DFT results

Mo((CH3)3CN)2(N(CH3)2)2 adsorbed on Mo(321) precovered with 7.8 H per nm², in-plane cell area 1.67 nm² by r2SCAN+rVV10//rev-vdW-DF2 (remark: the same calculation in rev-vdW-DF2 missed its lab check on clean surfaces; an adsorbed state may be short-lived) => change in adsorption energy relative to the clean surface (positive = weaker binding) 0.58 eV